Calculated properties

Calculations on NdSmO3 [Cmc21] (compare: mixture) with LDA (remark: 4f levels left out) yield a calculated band gap in LDA of 2.86 eV. With r²SCAN, we obtain for tetragonal VNi4As2 [No. 136] a magnetic moment of 0.00 μB per atom.